First-principles data

IrPb [Cmcm] by DFT-r2SCAN → ΔH<sub>f</sub> 0.18 eV atom⁻¹
Ba4Ag2N [P21/m] by DFT-r2SCAN → ΔH<sub>f</sub> -0.34 eV atom⁻¹
HAlTeO5 [C2/c] by SCAN+rVV10 → ΔH<sub>f</sub> -1.71 eV atom⁻¹
Ni<sub>2</sub>SnSb [Pmmn] by r2SCAN+rVV10 (remark: doubtful: it includes the strain energy of another functional's geometry) → ΔH<sub>f</sub> -0.29 eV atom⁻¹
ZrBr2 [R-3] by vdW-DF-cx (remark: doubtful: it includes the strain energy of another functional's geometry) → ΔH<sub>f</sub> -1.62 eV atom⁻¹ [observed: ZrBr2 (phase not stated): formation enthalpy -96.7 kcal/mol (298 K)]
Ti<sub>2</sub>CoIn [C2/m] by DFT-r2SCAN → ΔH<sub>f</sub> -0.26 eV atom⁻¹
TaNb5B8 [C2] by DFT-HSE06 → ΔH<sub>f</sub> -0.91 eV atom⁻¹
Al<sub>2</sub>PBi [I-42d] by DFT-PBEsol → ΔH<sub>f</sub> -0.19 eV atom⁻¹
KYTe<sub>4</sub> [P4/nbm] by MS1 → ΔH<sub>f</sub> -1.04 eV atom⁻¹
NiPt<sub>2</sub>AgCu<sub>4</sub> [Pmm2] by DFT (LDA) (remark: doubtful: it includes the strain energy of another functional's geometry) → ΔH<sub>f</sub> 0.02 eV atom⁻¹
SrLaGaO<sub>4</sub> [I4mm] by DFT-HSE06 → ΔH<sub>f</sub> -2.81 eV atom⁻¹
BaSr<sub>2</sub>Te<sub>3</sub> [C2/c] by DFT (LDA) (remark: doubtful: it includes the strain energy of another functional's geometry) → ΔH<sub>f</sub> -1.76 eV atom⁻¹
Al5P2Sb3 [Imm2] by DFT-PBEsol → ΔH<sub>f</sub> -0.26 eV atom⁻¹
HfZr4N [P-1] by DFT-r2SCAN → ΔH<sub>f</sub> -0.68 eV atom⁻¹
TaNb<sub>2</sub>Ge<sub>2</sub> [P4/mbm] by PET-MAD-S 1.6 (machine-learned potential) → ΔH<sub>f</sub> -0.45 eV atom⁻¹
NaZnAsO<sub>4</sub> [I-4] by DFT-r2SCAN → ΔH<sub>f</sub> -1.70 eV atom⁻¹